First-principles data

| Compound | System | Functional | Remark | Minimum principal value of the onsite force-constant tensor Φii of the iridium atom [eV/Å²] | on-site IFC of Ir (intermediate axis) [eV/Å²] | Ir self-force constant along the stiffest principal axis [eV/Å²] |
|---|---|---|---|---|---|---|
| zinc-blende GeSi | iridium substitutional on germanium, ordered model, charge q = 0, spin moment 1 μB | HSE06 | from a small supercell, whose images affect the defect strongly | 17.4 | 17.4 | 20.1 |